Q: What does r²SCAN give for a boron substitutional next to a selenium substitutional in c-elemental silicon (most stable geometry for each charge state)?
A: The relaxation volume (charge +1, Fermi level at the valence band top) is -10.0 Å³, the relaxation volume (charge +1, Fermi level at the conduction band bottom) is -12.8 Å³, the slope of the formation energy with tensile biaxial strain in the (001) plane (charge +1, Fermi level at the valence band top) is 77 meV/%, the slope of the formation energy with tensile strain under uniaxial stress along [110] (charge +1, Fermi level at the valence band top, minimum over orientations) is 22 meV/% and the slope of the formation energy with tensile strain under uniaxial stress along [110] (charge +1, Fermi level at the valence band top, maximum over orientations) is 50 meV/%.

Task: estimate the r2SCAN on HSE06 geometries result for W on C's site in C [Fd-3m] (charge -1, spin 1/2, about D2d symmetry, nucleus: W with 12 C at 1.86 to 2.60 Å, part of the defect and with the most spin).
Answer: net spin on the atom (in its Voronoi cell) 0.658 electrons

Q: What does optB88-vdW//rev-vdW-DF2 give for Mo((CH3)3CN)2(CH3NCH2)(N(CH3)2) adsorbed on Mo/Si-terminated tetragonal MoSi2(110) (remark: the same calculation in rev-vdW-DF2 missed its lab check)?
A: The formation energy (against Mo(s), CH4(g), NH3(g) and H2(g)) is 7.23 eV.

Task: estimate the r2SCAN with HSE06 band edges result for interstitial N in rutile TiO2 [P42/mnm] (remark: a lower state may be missing; a charge may not be stable; the host's gap is unsure).
Answer: transition level above valence band (+3/-1) 1.82 eV and transition level below conduction band (+3/-1) 1.56 eV

Q: What does r2SCAN+rVV10 give for Ge(100)-(2×1) surface with every dimer terminated by one H per atom, loaded with 4.7 HCl/nm² (surface area of 1.28 nm² per cell) (remark: a rebuilt layer, which a real surface needn't reach; this method missed its lab check on level shifts)?
A: The highest occupied level of the slab's upper half (relative to vacuum) is -5.98 eV and the lowest unoccupied level of the slab's upper half (relative to vacuum) is -4.38 eV.

Task: estimate the r2SCAN+rVV10 result for the etch step (*AsH)(*Cl)InCl2 → the surface without it + InCl3(g) (InCl3 leaving; once the site has reacted with 3 HCl) on bare InAs(110) (1.57 nm² cell) (remark: not checked against measurements).
Answer: reaction energy (to the separated products) 1.86 eV and desorption energy of the gaseous product 1.86 eV

Task: estimate the transition-state theory with Eckart tunneling on ωB97M-V//ωB97X-D3(BJ) result for the gas-phase protolysis Ti(N(CH3)2)3Cp + CH3OH → Ti(N(CH3)2)2(CH3O)Cp + HN(CH3)2 (remark: this method missed its lab check on rates).
Answer: log10 of the reaction probability per collision (100 °C, high-pressure limit) -9.6, log10 of the reaction probability per collision (200 °C, high-pressure limit) -9.0, log10 of the reaction probability per collision (300 °C, high-pressure limit) -8.6 and log10 of the reaction probability per collision (400 °C, high-pressure limit) -8.3

Task: estimate the r2SCAN on HSE06 geometries result for a gallium-on-aluminum substitution next to an yttrium-on-aluminum substitution in wurtzite aluminium nitride (charge +1, spin 1/2, about C1 symmetry, nucleus: Ga with 4 N at 1.90 to 1.97 Å, part of the defect, 1.97 Å from the atom with the most spin) (remark: the isotropic part lacks core polarization; in a test radical the isotropic part was over 25% off the all-electron value).
Answer: isotropic ⁶⁹Ga hyperfine coupling a -84.3 MHz and axial ⁶⁹Ga hyperfine coupling b (A∥ = a + 2b) 3.53 MHz

Q: What does RPBE//r2SCAN+rVV10 give for the removal of one surface atom as H2O(g) on rearranged form of amorphous SiO2 with OH, after adsorbing 5.5 HF per nm² (1.45 nm² cell) (remark: not checked against measurements; a rebuilt layer, which a real surface needn't reach; an upper bound; one patch of a glass that a learned potential made)?
A: The removal energy (at the easiest site found, with any ligands taken from the surface) is 0.17 eV.

Task: estimate the r2SCAN+rVV10 result for an α-In₂Se₃-type Al₂SeTe₂ monolayer ordered Te-Al-Se-Al-Te upward (relaxation started from the polar configuration with the tetrahedral metal site below the octahedral one) (remark: not checked against measurements).
Answer: thickness between its outer atomic planes 6.50 Å, height of the middle anion above the metals' mean 0.394 Å, out-of-plane 2D polarization (positive upward) -13.49 pC/m and electrostatic potential step (vacuum above minus below) -1.523 V

Task: estimate the PBEsol ΔSCF on r2SCAN+rVV10 geometries result for a surface Hf atom (bonded to 6 O, and to C and Zn of the adsorbate; 1.6 Å below the adsorbate-free surface's top heavy atom) beside intact adsorbed ZnMe2 on hydroxylated monoclinic HfO2(-111), with 2.3 terminal OH and 2.3 bridging OH per nm² (coverage 0.76 per nm²) (remark: its lab check passed, but had no case like this; its calibration, in a metal, may not carry over; less sure for a transition metal in a compound).
Answer: core-level Hf 4f7/2 binding energy (from the vacuum level of the adsorbate-free surface, calibrated to one measured line) 21.14 eV

Task: estimate the r2SCAN on HSE06 geometries result for a nitrogen-on-oxygen substitution next to a scandium-on-zirconium substitution in m-zirconium oxide (charge +1, spin 1/2, on the O site with 3 Zr at a mean 2.09 Å, about C1 symmetry, nucleus: O with 3 Zr at 2.06 to 2.13 Å, 2.75 Å from the atom with the most spin).
Answer: quadrupole coupling eQVzz/h of ¹⁷O -0.74 MHz and net spin on the atom (in its Voronoi cell) 0.028 electrons